First-principles data

With r2SCAN, we obtain for the (01-12) surface of trigonal UHf2C3 (space group #164) a vacuum work function of 2.93 eV. With r2SCAN, we obtain for the (110) surface of Ta2NbRu (space group Fm-3m) a vacuum work function of 4.50 eV. Calculations on the (01-12) surface of RhSn4 (space group P3121) with r2SCAN yield a vacuum work function of 4.33 eV. Calculations on the (01-11) surface of Cu4ScSe4 (space group P-3m1) with r2SCAN yield a vacuum work function of 4.81 eV. Calculations on the (010) surface of Ca5Au2Pb4 (space group Pbam) with r2SCAN yield a vacuum work function of 3.32 eV. With r2SCAN, we obtain for the (010) surface of monoclinic Cu5Mo4O12 (space group #12) a vacuum work function of 5.51 eV. With PBEsol, we obtain for the (001) surface of NaCo3O6 (space group C2/m) a vacuum work function of 3.24 eV. With r2SCAN, we obtain for the (211) surface of W3Mo (space group Fm-3m) a vacuum work function of 4.23 eV. With r2SCAN, we obtain for the (301) surface of orthorhombic Pt6Cu3H (space group #59) a vacuum work function of 5.48 eV. Calculations on the (211) surface of orthorhombic Zr2NbGe2 (space group #71) with r2SCAN yield a vacuum work function of 4.23 eV. Calculations on the (210) surface of orthorhombic TaCoB (space group #62) with r2SCAN yield a vacuum work function of 4.58 eV. Calculations on the (111) surface of C15 Laves phase BaPd2 with r2SCAN yield a vacuum work function of 2.17 eV. With r2SCAN, we obtain for the (100) surface of cubic RbCuSi2 (space group #227) a vacuum work function of 2.91 eV. Calculations on the (010) surface of OsIr2 (space group Immm) with r2SCAN+rVV10 yield a vacuum work function of 5.02 eV. Calculations on the (010) surface of orthorhombic Sc4AlN3 (space group #59) with r2SCAN yield a vacuum work function of 3.02 eV. Calculations on the (111) surface of tetragonal NiZnP (space group #129) (without spin polarization) with r2SCAN yield a vacuum work function of 4.72 eV. Calculations on the (110) surface of LiCaCuAl (space group F-43m) with PBEsol yield a vacuum work function of 2.89 eV. With r2SCAN+rVV10, we obtain for the (01-11) surface of trigonal In8Te (space group #164) a vacuum work function of 4.04 eV. Calculations on the (111) surface of orthorhombic Mg2Cu (space group #70) with r2SCAN yield a vacuum work function of 3.59 eV. With r2SCAN, we obtain for the (10-12) surface of Ti10Ge3Si3 (space group P-62m) a vacuum work function of 4.11 eV. Calculations on the (101) surface of orthorhombic ZrIr (space group #62) with PBEsol yield a vacuum work function of 3.38 eV. With rev-vdW-DF2, we obtain for the (102) surface of InBi (space group P4/nmm) a vacuum work function of 4.29 eV. With r2SCAN, we obtain for the (02-21) surface of rhombohedral Ti4CoBe3 (space group #166) a vacuum work function of 3.73 eV. With r2SCAN, we obtain for the (101) surface of orthorhombic Hf3NiPt2 (space group #63) (without spin polarization) a vacuum work function of 4.10 eV.